DFT results

Task: estimate the r²SCAN result for a V_O^0 center in Al1 B4 Bi1 Ga2 O12 (C2, No. 5) (4c site (0.09, 0.88, 0.37), under O-rich conditions).
Answer: formation energy without structural relaxation 6.23 eV and change in net magnetisation 0.0 μ_B

Q: What does r2SCAN+rVV10 give for a V_N^0 center in C9H17NO6 (P2_1, No. 4) (in the nitrogen-rich limit)?
A: The formation energy without structural relaxation is 8.72 eV and the change in net magnetisation is 1 μ_B.

Task: estimate the r²SCAN result for a neutral N vacancy in theta-TaN (P-6m2) (N-rich).
Answer: formation energy without structural relaxation 5.29 eV and change in net magnetisation 0.0 μ_B

Task: estimate the r2SCAN+rVV10 result for a V_Cu^0 center in Bi4 Cu3 La3 (I-43d, No. 220) (in the copper-rich limit).
Answer: formation energy without structural relaxation 0.33 eV

Q: What does r²SCAN give for a Vac_As^0 center in vanadium monoarsenide (Cmcm, No. 63) (in the arsenic-rich limit)?
A: The formation energy without structural relaxation is 3.58 eV and the change in net magnetisation is 1.4 μ_B.

Task: estimate the r²SCAN result for a V_N^0 center in α-trigermanium tetranitride (6c site (0.0, 0.68, 0.04), under N-rich conditions).
Answer: formation energy without structural relaxation 3.60 eV and change in net magnetisation 1 μ_B

Q: What does r²SCAN give for a V_O^0 center in B-tantalum(V) oxide (8f site at (0.11, 0.45, 0.98), O-rich conditions)?
A: The formation energy without structural relaxation is 6.88 eV and the change in net magnetisation is 0.0 μ_B.

Task: estimate the r²SCAN result for a V_Ta^0 center in alpha-Ta3Ge (8g site at (0.02, 0.14, 0.24), under Ta-rich conditions).
Answer: formation energy without structural relaxation 2.61 eV and change in net magnetisation 0.0 μ_B